compound, space group, system, functional, remark, result, measured
A15 AlMo3, Pm-3n, "In_Al defect, sublattice concentration 1/8", r²SCAN, -, substitution energy 1.66 eV, -
MoNbTaP3, Amm2, -, r2SCAN+SOC, doubtful: it includes the strain energy of another functional's geometry, E_f -0.94 eV/atom, -
La2Sc, -, "(110) film, about 10 Å thick", vdW-DF, -, "near-Fermi-level density of states (DOS, window half-width ≈ 0.2 eV) 2.117 states/eV per atom", -
TaWS2Se2, P3m1, "neutral S-on-W antisite, 24-atom cell, from the pure elements", r2SCAN+D3(BJ), -, formation enthalpy 5.74 eV, -
NiO, R-3m, "As substituting for O, 1 in 14", PBEsol+DMFT, -, largest persistent d-electron local moment in the paramagnet 1.877 Bohr magnetons; largest instantaneous d-shell magnetic moment 1.908 Bohr magnetons, -
spinel ZnGa2O4, Fd-3m, "Hf substituting for Ga, 1 in 8", GGA-PBEsol, -, substitution energy -1.92 eV, -
MoWTa2N4, P2/m, "neutral Vac_Mo defect, 32-atom supercell, elemental reference states", PET-OMat-S (machine-learned potential), -, formation enthalpy 0.72 eV, -
SbSeCl, P63mc, "As_Se defect, sublattice concentration 1/18", rVV10, -, substitution energy 1.27 eV, -
stannite-type SnZnCu2Se4, -, "Si_Se defect, sublattice concentration 1/16", vdW-DF-cx, doubtful: it includes the strain energy of another functional's geometry, substitution energy 2.08 eV, -
Sc2C, P-3m1, -, MACE-MPA-0 (machine-learned potential), -, E_f -0.47 eV/atom, -
(100) SnSrS2 surface, Pmn21, thickness t = 8.3 Å, WC, -, IP 4.42 eV, -
(11-20) HgCdSSe surface, P3m1, thickness t = 8.5 Å, HSE, -, IP 6.31 eV, -
ZrPt8, I4/mmm, -, vdW-DF3-opt1, doubtful: it includes the strain energy of another functional's geometry, E_f -0.52 eV/atom, -
β-MoSi2, -, "Te_Si defect, sublattice concentration 1/18", r2SCAN+rVV10, -, substitution energy 4.54 eV, -
stannite-type CdCu2SiTe4, -, "Fe_Cu defect, sublattice concentration 1/8", MVS, doubtful, computed largest gap near EF 0.546 eV, -
Al3InPAs3, P3m1, -, GGA-PBEsol, -, volume 23.4 Å³/atom, -
In9GaSn2, P4/mmm, "neutral Sn vacancy, 24-atom cell, from the pure elements", HSE, doubtful: it includes the strain energy of another functional's geometry, formation enthalpy 0.12 eV, -
In3Al2N4As, R3m, -, GGA-PBEsol, -, C33 239.1 GPa; C44 37.09 GPa; Voigt-Reuss-Hill Poisson ratio ν_VRH 0.344; Vickers hardness (empirical model) 6.475 GPa; aggregate compressional wave velocity VP 5.643 km/s; vt (polycrystal) 2.755 km/s, -
(100) GeS2 surface, Fdd2, thickness t = 11.9 Å, HSE, "doubtful: the cells may differ in a second way, such as a distortion that only some of them made, so their differences needn't come from the stated change", computed Eg 2.82 eV, bulk GeS2 (amorphous): optical gap 3.15 eV
RuFrF6, R-3m, -, HSE, -, largest on-site spin moment 1.899 Bohr magnetons, -
(100) MoTa2Si2 surface, P4/mbm, thickness t = 9.8 Å, r²SCAN, -, E_vac − EF 4.50 eV, -
Cd2Zn6SeTe7, Pmm2, -, WC, -, computed Eg 0.49 eV, -
Nb2ScYO8, C2, "Se_O defect (site 4 of 4), sublattice concentration 1/16", TPSS, -, computed largest gap near EF 2.202 eV; computed gap between the highest occupied and lowest unoccupied levels 2.202 eV, -
MnPSe4, C2/m, "sheet, 2 layers thick", rVV10, -, net magnetization 0.37 μB per atom, -